DFT results

* Hf5ZrN6 in R32: HSE12s mean density of states in a window of roughly ±0.4 eV centred on E_F 0.208 states/eV per atom
* Sr3Zn3CdIn2Ga6 in C2: DFT-PBEsol mean density of states in a window of roughly ±0.4 eV centred on E_F 0.326 states/eV per atom
* niobium indium sulfide Nb6InS8 in P3, neutral S self-interstitial (S_i), 30-atom host supercell, chemical potentials taken from the elemental phases: DFT-HSE06 (remark: doubtful: it includes the strain energy of another functional's geometry) defect formation energy 0.66 eV
* calcium titanium antimonide CaTiSb2 in R3m: DFT-PBEsol mean density of states in a window of roughly ±0.2 eV centred on E_F 0.449 states/eV per atom, mean magnitude of the group velocity on the Fermi surface 3.937 10⁵ m/s